First-principles data

[PBEsol] (010)-oriented orthorhombic Ti₂CN surface (Pmmn), 4.2-Å-thick slab: mean distance to the nearest neighbour = 2.055 Å, distance between the film's outermost nuclei = 2.214 Å, shortest distance between two atoms = 2.022 Å
[PBEsol] (010)-oriented orthorhombic Ta₂WCN₂ surface (Amm2), 4.4-Å-thick slab: mean distance to the nearest neighbour = 2.107 Å, distance between the film's outermost nuclei = 2.745 Å, shortest distance between two atoms = 2.080 Å
[LDA] (010)-oriented monoclinic Li₃Zn₂SbO₆ surface (C2/m), 13.4-Å-thick slab: mean distance to the nearest neighbour = 1.997 Å, distance between the film's outermost nuclei = 11.72 Å, shortest distance between two atoms = 1.905 Å
[PBEsol] (010)-oriented monoclinic InAl₃As₄ surface (Cm), 8.2-Å-thick slab: mean distance to the nearest neighbour = 2.463 Å, distance between the film's outermost nuclei = 6.895 Å, shortest distance between two atoms = 2.426 Å
[PBEsol] TiNbCN (R3m), (11-20) surface, 4.6 Å film: mean distance to the nearest neighbour = 2.079 Å, distance between the film's outermost nuclei = 3.166 Å, shortest distance between two atoms = 2.015 Å
[PBEsol] (100)-oriented monoclinic HfZrAu₄ surface (C2/m), 4.4-Å-thick slab: mean distance to the nearest neighbour = 2.870 Å, distance between the film's outermost nuclei = 2.877 Å, shortest distance between two atoms = 2.862 Å
[PBEsol] (100)-oriented tetragonal ZrO₂ surface (P4₂/nmc), 3.6-Å-thick slab: mean distance to the nearest neighbour = 1.981 Å, distance between the film's outermost nuclei = 1.887 Å, shortest distance between two atoms = 1.981 Å
[PBEsol] (001)-oriented monoclinic PdAu₄ surface (C2/m), 18.0-Å-thick slab: mean distance to the nearest neighbour = 2.793 Å, distance between the film's outermost nuclei = 16.52 Å, shortest distance between two atoms = 2.758 Å
[PBEsol] (112̄0)-oriented rhombohedral CuInSTe surface (R3m), 6.3-Å-thick slab: mean distance to the nearest neighbour = 2.377 Å, distance between the film's outermost nuclei = 4.821 Å, shortest distance between two atoms = 2.210 Å
[PBE] (010)-oriented orthorhombic ZrPtSi surface (Pnma), 3.9-Å-thick slab: mean distance to the nearest neighbour = 2.577 Å, distance between the film's outermost nuclei = 2.393 Å, shortest distance between two atoms = 2.497 Å
[PBEsol] (0001)-oriented ω-Ti surface, 7.5-Å-thick slab: mean distance to the nearest neighbour = 2.667 Å, distance between the film's outermost nuclei = 5.273 Å, shortest distance between two atoms = 2.602 Å
[PBEsol] (100)-oriented tetragonal SbSe₃ surface (P4/mmm), 5.8-Å-thick slab: mean distance to the nearest neighbour = 2.463 Å, distance between the film's outermost nuclei = 5.786 Å, shortest distance between two atoms = 2.286 Å